First-principles data

r2SCAN+D3(BJ) gives CIN (Pmmn) a static dielectric constant of 3.4.

DFT-PBEsol gives BaGe3O4 (P-62c) a static dielectric constant of 13.1.